Simulation summary

formula & space group & case & functional & result \\
\hline
intermetallic Mg₂Ni₃Ir & R3̄m & - & r2SCAN meta-GGA & small-sphere absorption in water over the 400–700 nm range 19 μm²/μm³; small-sphere absorption in water over the 700–1350 nm range 4.0 μm²/μm³ \\
Ba2RuOF6 & Cc & 99Ru Mössbauer spectrum & r2SCAN meta-GGA & isomeric shift of ruthenium referred to Ru metal -0.36 mm/s; eQV_zz(Ru) -0.24 mm/s; electric field gradient Vzz at Ru -3.05 ×10²¹ V/m²; Ru-site field-gradient asymmetry parameter 0.71 \\